Simulation summary

A C substitutional on N (C_N) in beta-Si₃N₄ in #176 (N site type: 3 × Si at mean 1.73 Å, spin polarization 0 μB at q = +1 and 1 μB at q = 0) was studied in HISS (remark: one vibration describes it poorly; such values missed their lab check), where its Huang–Rhys factor for lattice relaxation after the charge-state change 0 → +1, evaluated in charge state +1 equals 17, its ħΩ (charge +1, +1/0 configuration coordinate) equals 74 meV, its Huang–Rhys factor for lattice relaxation after the charge-state change +1 → 0, evaluated in charge state 0 equals 80, its ħΩ (charge 0, +1/0 configuration coordinate) equals 48 meV and its spectral width of the emission at T = 0 K (e⁻ capture, initial q = +1) equals 0.85 eV. Within hybrid DFT (HSE06), an Y substitutional on Si (Y_Si) in zinc-blende Si₀.₅Ge₀.₅ (ordered alloy, total magnetic moment 0 μB for q = +1 and 1 μB for q = 0) (remark: one vibration describes it poorly; such values missed their lab check) is found to have a Huang–Rhys factor for lattice relaxation after the charge-state change 0 → +1, evaluated in charge state +1 of 40, a ħΩ (charge +1, +1/0 configuration coordinate) of 9 meV, a Huang–Rhys factor for lattice relaxation after the charge-state change +1 → 0, evaluated in charge state 0 of 27, a ħΩ (charge 0, +1/0 configuration coordinate) of 7 meV and a spectral width of the emission at T = 0 K (e⁻ capture, initial q = +1) of 0.03 eV.